{"formula": "InSnCu₄", "sg": "F4̄3m, no. 216", "case": "at 8 GPa", "xc": "BLYP", "remark": "doubtful", "density of states within about 0.2 eV of the Fermi level [states/eV per atom]": 0.232}
{"formula": "LiPb2LaTi4O12", "sg": "I4/mmm", "xc": "PBEsol", "calculated band gap [eV]": 2.0}
{"formula": "Pt4GeSi3", "sg": "R3m", "xc": "PBE", "density of states within about 0.2 eV of the Fermi level [states/eV per atom]": 0.241}
{"formula": "Co₆WTa", "sg": "P4/mmm, no. 123", "xc": "EAM (force field)", "volume [Å³/atom]": 12}
{"formula": "Zn₃HgCdS₅", "sg": "R3m, no. 160", "case": "+1.6% biaxial strain in the (0001) plane, other dimensions held", "xc": "r2SCAN", "mean electron effective mass [m_e]": 0.15}
{"formula": "Zn₄S₃Se", "sg": "P3m1, no. 156", "case": "+1.5% biaxial strain in the (0001) plane", "xc": "WC", "calculated smallest direct gap [eV]": 1.536}
{"formula": "GaAl2BN4", "sg": "Amm2", "xc": "LDA", "calculated band gap [eV]": 1.9}
{"formula": "CrB-type SrSi", "sg": "Cmcm", "case": "+1.2% biaxial strain in the (100) plane", "xc": "LDA", "density of states within about 0.2 eV of the Fermi level [states/eV per atom]": 0.393}